First-principles data

Formula & Symmetry & System & Functional & Result \\
\hline
V$_2$Cr$_3$Si$_3$ & Ibam, orthorhombic & (130) slab & DFT-r2SCAN & surface energy 2.31 J/m2 \\
BaBS$_3$ & P1, triclinic & - & DFT-r2SCAN & density 3.15 g/cm³; energy above competing phases 42 meV/atom; cohesive energy 4.68 eV/atom \\
LiCuIn2Te4 & I-4 & - & r2SCAN+rVV10 & volume 31.1 Å³/atom \\
Sr$_2$Ta$_5$O$_9$ & P4/mmm, tetragonal & (001) slab & DFT-r2SCAN & surface energy 1.22 J/m2 \\